First-principles data

Task: estimate the RPBE on rescaled r²SCAN geometries result for a free-standing 0.79 nm diameter [0001] nanowire of Ta2N (P-3m1) (18 atoms per repeat, as Ta12N6).
Answer: largest atomic magnetic moment 0.18 μB, lowest atomic magnetic moment (negative if opposed to the largest) -0.09 μB and net sum of the atomic magnetic moments (per 18-atom cell) 0.67 μB

Task: estimate the RPBE on rescaled r²SCAN geometries result for a suspended 0.59 nm diameter [100]-oriented nanowire of cubic Nb3Al (#223) (8-atom Al2Nb6 repeat unit) (remark: functionals differ widely on its moments).
Answer: largest atomic magnetic moment 0.25 μB, lowest atomic magnetic moment (negative if opposed to the largest) -0.02 μB and net sum of the atomic magnetic moments (per 8-atom cell) 0.50 μB

Q: What does RPBE on rescaled r²SCAN geometries give for a free-standing 0.67 nm thick (100) film of NbP (I41md) (4 atomic layers, with 2.6 N atoms/nm² adsorbed in an ordered layer on the top face) (remark: functionals differ widely on its moments)?
A: The largest atomic magnetic moment is 0.00 μB.

Q: What does RPBE on rescaled r²SCAN geometries give for a self-supporting film (orientation (112), thickness 1.81 nm) of tetragonal NbAs (#109) (thickness: 16 atomic layers, surfaces: nonequivalent, top termination: Nb) (remark: functionals differ widely on its moments)?
A: The largest atomic magnetic moment is 0.71 μB, the lowest atomic magnetic moment (negative if opposed to the largest) is -0.02 μB and the net sum of the atomic magnetic moments (per 32-atom cell) is 1.42 μB.

Q: What does RPBE on rescaled r²SCAN geometries give for a suspended 0.47 nm diameter [110]-oriented nanowire of tetragonal Al3Ti (#139) (tI8 D0₂₂ lattice, 6 atoms per period along the axis, as Al4Ti2) (remark: partly reconstructed from the ideal cut)?
A: The largest atomic magnetic moment is 1.26 μB, the lowest atomic magnetic moment (negative if opposed to the largest) is 0.00 μB and the net sum of the atomic magnetic moments (per 6-atom cell) is 2.62 μB.

Task: estimate the DFT (r2SCAN) result for cleavage on the (10-14) plane of SiC (P63mc) (4H polytype, cut between atomic planes 0.16 Å apart, with Si outermost on one side and C on the other).
Answer: largest atomic magnetic moment (at a rigid opening of 1.05 Å) 0.35 μB, largest atomic magnetic moment (at a rigid opening of 1.4 Å) 0.54 μB, largest atomic magnetic moment (at a rigid opening of 1.9 Å) 0.72 μB, largest atomic magnetic moment (at a rigid opening of 2.6 Å) 0.83 μB and largest atomic magnetic moment (at a rigid opening of 3.6 Å) 0.85 μB

Q: What does PBEsol on rescaled r²SCAN geometries give for a free-standing 1.16 nm diameter [2-1-10] nanowire of Ti (P63/mmc) (18 atoms per repeat) (remark: partly reconstructed from the ideal cut; a lower magnetic state may have been missed; another spin state competes)?
A: The largest atomic magnetic moment is 0.79 μB, the lowest atomic magnetic moment (negative if opposed to the largest) is -0.59 μB and the net sum of the atomic magnetic moments (per 18-atom cell) is 1.50 μB.

Q: What does DFT (r2SCAN) give for (10-10) cleavage with V replacing Ta atoms at the fracture plane in hexagonal TaN (#187) (WC structure type, 2.95 V/nm² = 1 per 4 primitive 2D cells, no net cell charge, interplanar spacing at the cut 1.70 Å, terminations N and Ta on the two faces) (remark: r2SCAN probably overstates the clean faces' magnetism)?
A: The largest atomic magnetic moment (at a rigid opening of 0.65 Å) is 0.56 μB, the largest atomic magnetic moment (at a rigid opening of 0.9 Å) is 1.53 μB, the largest atomic magnetic moment (at a rigid opening of 1.4 Å) is 1.87 μB, the largest atomic magnetic moment (at a rigid opening of 2.2 Å) is 1.94 μB and the largest atomic magnetic moment (rigidly separated, far apart) is 1.89 μB.

Q: What does DFT (PBEsol) give for cleavage on the (001) plane of FeNi (P4/mmm) (L10 structure, cut between atomic planes 1.77 Å apart, with Ni outermost on one side and Fe on the other)?
A: The largest atomic magnetic moment (at a rigid opening of 1.4 Å) is 2.77 μB, the largest atomic magnetic moment (at a rigid opening of 1.9 Å) is 2.76 μB, the largest atomic magnetic moment (at a rigid opening of 2.6 Å) is 2.74 μB, the largest atomic magnetic moment (at a rigid opening of 3.6 Å) is 2.73 μB and the largest atomic magnetic moment (rigidly separated, far apart) is 2.72 μB.

Q: What does DFT (r2SCAN) give for mode I cleavage on (111) in cubic GaP (#216) (split across an interplanar gap of 2.36 Å, exposing gallium on one face and phosphorus on the opposite face) (remark: may depend on the slab's thickness)?
A: The largest atomic magnetic moment (rigidly separated, far apart) is 0.16 μB.

Task: estimate the RPBE on rescaled r²SCAN geometries result for a self-supporting film (orientation (11-20), thickness 0.65 nm) of hexagonal MoP (#187) (thickness: 4 atomic layers, adsorbate: Cl (ordered, top side only), coverage: 5.6 atoms/nm²) (remark: functionals differ widely on its moments).
Answer: largest atomic magnetic moment 0.07 μB, lowest atomic magnetic moment (negative if opposed to the largest) 0.00 μB and net sum of the atomic magnetic moments (per 9-atom cell) 0.09 μB

Task: estimate the DFT (r2SCAN) result for a suspended 0.46 nm diameter [0001]-oriented nanowire of hexagonal Re (#194) (5-atom repeat unit) (remark: the relaxation wasn't fully converged; magnetic here, unlike the bulk, perhaps spuriously; a lower magnetic state may have been missed).
Answer: largest atomic magnetic moment 0.53 μB, lowest atomic magnetic moment (negative if opposed to the largest) -0.50 μB and net sum of the atomic magnetic moments (per 5-atom cell) 0.81 μB